DFT results

tetragonal ordered Sc₀.₅In₀.₅N (P4/mmm) by DFT-r2SCAN → ΔE relative to the R-3m configuration 30.47 meV/atom
orthorhombic ordered Ta₀.₅Nb₀.₅C (Imma) by DFT-PBEsol → ΔE relative to the R-3m configuration 0.532 meV/atom